Calculations on Zn2PaBr8 [C2/m, No. 12] with r²SCAN+rVV10 yield a distance between the nearest zinc and bromine atoms of 2.40 Å and a distance between the nearest protactinium and bromine atoms of 2.71 Å. With DFT (r2SCAN), we obtain for BaRhPdSn2 [I-4m2, No. 119] a distance between the nearest palladium and tin atoms of 2.64 Å, a distance between the nearest rhodium and tin atoms of 2.64 Å and a distance between the nearest barium and rhodium atoms of 3.69 Å. With DFT (r2SCAN), we obtain for RbSrCuF6 [Imma, No. 74] a distance between the nearest copper and fluorine atoms of 1.87 Å, a distance between the nearest strontium and fluorine atoms of 2.35 Å and a distance between the nearest rubidium and fluorine atoms of 2.79 Å. Calculations on ZnGaSn2 [P4/mmm] with DFT (r2SCAN) yield a distance between the nearest gallium and tin atoms of 3.09 Å and a distance between the nearest zinc and tin atoms of 3.09 Å.